{"compound": "Tl₂Co(H₂P₂O₇)₂·2H₂O", "space_group": "P1̄, no. 2", "method": "r2SCAN+U", "electric field gradient (EFG) Vzz at thallium nuclei [×10²¹ V/m²]": -7.56, "asymmetry parameter of the electric field gradient at Tl": 0.36, "electric field gradient (EFG) Vzz at cobalt nuclei [×10²¹ V/m²]": 9.38, "asymmetry parameter of the electric field gradient at Co": 0.72, "magnitude of e²qQ/h at the Co site [MHz]": 95.3, "highest pure quadrupole resonance frequency of cobalt [MHz]": 19.3}
{"compound": "C13H14CuN4O2S", "space_group": "P-1", "method": "HSE06", "theoretical Eg [eV]": 2.15}
{"compound": "CsAu₂AsS₄", "space_group": "I222, no. 23", "method": "r2SCAN + spin-orbit coupling", "spin-orbit-induced spin splitting in the valence band [meV]": 40, "valence-band spin-splitting constant [eV Å]": 0.30, "conduction-electron spin splitting [meV]": 2}
{"compound": "Ni₂FeTi₃(PO₄)₆", "space_group": "R3, no. 146", "method": "r2SCAN+U", "electron density-of-states effective mass [m_e]": 14, "effective conduction band density of states (300 K) [cm^-3]": 1.4e+21, "splitting between the lowest CB and the next like-spin CB [eV]": 0.09, "spin splitting between the conduction band edges [eV]": 0.01, "hole density-of-states effective mass [m_e]": 15, "300 K effective density of valence-band states NV [cm^-3]": 1.5e+21}
{"compound": "Ti₂IrAl intermetallic", "space_group": "F4̄3m, no. 216", "method": "r2SCAN", "volume-normalised absorption cross-section of a small spherical particle in water over 400–700 nm [μm²/μm³]": 9.4, "volume-normalised absorption cross-section of a small spherical particle in water over 700–1350 nm [μm²/μm³]": 1.3}
{"compound": "RbNaScCl₅ (rubidium sodium scandium chloride)", "space_group": "C2/c, no. 15", "method": "r2SCAN+rVV10 shifted to the HSE06 gap", "RI at 589 nm (along c)": 1.68, "refractive index at 589 nm normal to the bc plane": 1.70, "real part of the refractive index for E ∥ b at 589 nm": 1.70}
{"compound": "LiTl₂CuSe₂ (lithium thallium copper selenide)", "space_group": "Ibam, no. 72", "method": "r2SCAN+rVV10", "hole density-of-states effective mass [m_e]": 1.7, "300 K effective density of valence-band states NV [cm^-3]": 5.3e+19, "splitting of the top two valence bands [eV]": 0.15}
{"compound": "LaYAgZn intermetallic", "space_group": "P4mm, no. 99", "method": "r2SCAN", "shear modulus [GPa]": 26.0, "Young's modulus E [GPa]": 68.2, "Poisson's ratio (μ)": 0.31, "calculated density [g/cm3]": 6.64, "bulk modulus −V(∂P/∂V) [GPa]": 59.6, "universal elastic anisotropy index": 0.46}
{"compound": "Mg₂SbH", "space_group": "P2₁/m, no. 11", "system": "121Sb Mössbauer spectroscopy", "method": "r2SCAN", "Sb isomer shift relative to InSb [mm/s]": 1.44, "Sb quadrupole coupling constant [mm/s]": 0.50, "electric field gradient (EFG) Vzz at antimony nuclei [×10²¹ V/m²]": -1.14, "asymmetry parameter of the electric field gradient at Sb": 0.91}
{"compound": "Hf₆GeBi₂", "space_group": "P6̄2m, no. 189", "method": "r2SCAN", "bare Drude plasma energy [eV]": 1.91, "lowest plasmon energy ħω_pl [eV]": 17.51, "solar-weighted absorptance of an optically thick sample [%]": 45, "light transmittance τv of a 10 nm layer [%]": 18, "hyperbolic window width [eV]": 0.00, "average interband ε₂ between 800 and 2500 nm": 32}
{"compound": "Y₆NiSn₂ intermetallic", "space_group": "P6̄2m, no. 189", "method": "r2SCAN", "per-atom electron population of the occupied Y(4d) states": 2.0, "band center ε_4d − EF of occupied Y states [eV]": -1.43, "per-atom electron population of the occupied Ni(3d) states": 8.8, "band center ε_3d − EF of occupied Ni states [eV]": -1.83, "per-atom electron population of the occupied Sn(5s) states": 1.4, "band center ε_5s − EF of occupied Sn states [eV]": -7.41}
{"compound": "Ca₃Zn intermetallic", "space_group": "Pnma, no. 62", "method": "r2SCAN", "optical dielectric constant (real part, 633 nm)": -9.0, "imaginary part of the dielectric constant at a wavelength of 633 nm": 5.4}
{"compound": "SrLaCuSe₂S", "space_group": "Cmcm, no. 63", "method": "r2SCAN+rVV10", "per-atom electron population of the occupied La(5d) states": 1.9, "per-atom electron population of the occupied La(4f) states": 0.2, "mean energy of the filled lanthanum 4f states measured from the valence band edge [eV]": -1.41, "per-atom electron population of the occupied Cu(3d) states": 9.8, "mean energy of the filled copper 3d states measured from the valence band edge [eV]": -1.65, "per-atom electron population of the occupied Se(4p) states": 4.9}
{"compound": "CaMgCo₂Ge₂ (calcium magnesium cobalt germanide)", "space_group": "P3̄m1, no. 164", "method": "r2SCAN", "electric field gradient (EFG) Vzz at germanium nuclei [×10²¹ V/m²]": 2.82, "asymmetry parameter of the electric field gradient at Ge": 0.28, "magnitude of e²qQ/h at the Ge site [MHz]": 13.3, "highest pure quadrupole resonance frequency of germanium [MHz]": 2.21}
{"compound": "NaSr₂OsO₆ (sodium strontium osmium oxide)", "space_group": "P2₁/c, no. 14", "method": "r2SCAN", "logarithmic derivative of the magnetic moment with respect to volume": 0.45, "bulk modulus −V(∂P/∂V) [GPa]": 83.9}
{"compound": "LaThN₂ (lanthanum thorium nitride)", "space_group": "R3̄m, no. 166", "method": "r2SCAN", "Bader volume averaged over La sites [Å³]": 21.0, "Bader volume averaged over Th sites [Å³]": 19.6, "Bader volume averaged over N sites [Å³]": 15.5}